Simulation summary

α-cristobalite GeO2 (space group P41212), Pd substituting for Ge, 1 in 8 / N12 / total spin magnetic moment of the cell: 2 μ_B / largest local magnetic moment (spin contribution): 0.696 μ_B